{"formula": "a 6-atom Co cluster on α-cristobalite SiO2(101) with 4.9 NH2 per nm²", "case": "lowest form found, unreacted with the surface", "xc": "HSE06+D3(BJ)//r2SCAN+rVV10", "remark": "the same calculation in r2SCAN+rVV10 missed its lab check; may include a change of the surface itself; rests on an intact structure that is metastable against reacting with the surface; the program warned about an electronic state; the surface is metastable, as it has a lower form", "energy to split into supported clusters of 4 and 2 atoms [eV]": 1.74}